{"compound": "Ru3Rh2Al5", "space_group": "P4/mmm", "system": "+2% biaxial strain in the (100) plane", "method": "GGA-PBEsol", "cell parameter along the c axis [Å]": 15.18, "density ρ [g cm⁻³]": 7.940, "mean NN distance [Å]": 2.587, "distance from rhodium to the closest atom in its first coordination shell [Å]": 2.616, "longest Rh–neighbour distance in the first coordination sphere [Å]": 2.617, "strain perpendicular to the (100) plane [%]": -1.535}